Compound & Space group & Case & Method & Remark & Result \\
\hline
orthorhombic Pb$_{5}$Sn$_{2}$Te$_{7}$ & No. 71 & - & DFT (r2SCAN) & doubtful & hole mass (harmonic mean over directions) 0.089 m_e \\
tetragonal NiSiP$_{2}$ & No. 115 & -0.5% isotropic strain within the (001) plane & MS2 & - & density of states within about 0.2 eV of the Fermi level 0.374 states/eV per atom; mean Fermi velocity 5.022 10⁵ m/s \\